- pristine RuAl(110), Cl atom (bonded to Al and 2 Ru of the surface) of reacted SiHCl3 (split into Cl2Si (on Ru), H (on Ru) and Cl (on Al and Ru)), 1.00 nm⁻² coverage: r2SCAN+rVV10 (remark: other products may be lower) chlorine–aluminum bond distance to the surface 2.43 Å, shortest adsorbate–surface Cl–Ru distance 2.44 Å, d$_{max}$(Cl–Ru) to the surface 2.47 Å, height above the topmost non-hydrogen atom of the adsorbate-free surface 1.9 Å
- bare NiAl(110), Cl atom (bonded to Al and 2 Ni of the surface) of reacted MoOCl4 (split into Cl3MoO (on Al and Ni) and Cl (on Al and Ni)), coverage 1.08 per nm²: r2SCAN+rVV10 (remark: other products may be lower) chlorine–aluminum bond distance to the surface 2.30 Å, shortest adsorbate–surface Cl–Ni distance 2.43 Å, d$_{max}$(Cl–Ni) to the surface 2.44 Å, height above the topmost non-hydrogen atom of the adsorbate-free surface 1.7 Å
- pristine surface of amorphous Al$_{2}$O$_{3}$, Cl atom (bonded to Al of the surface) of reacted TiCl4 (split into Cl3Ti (on Al and O) and Cl (on Al)), 0.90 nm⁻² coverage: r2SCAN+rVV10 (remark: one small patch, and a learned potential made the glass; other products may be lower) chlorine–aluminum bond distance to the surface 2.22 Å, height above the topmost non-hydrogen atom of the adsorbate-free surface 0.4 Å